Computed values

At the r²SCAN level, the (120) facet of Y15FeO16(O2)8 [Cm] shows a surface energy γ of 0.93 J m-2.
According to PBEsol, La11Au12GaBi16 [P-4] has a shear modulus G of 33 GPa and a modulus of elasticity of 85 GPa.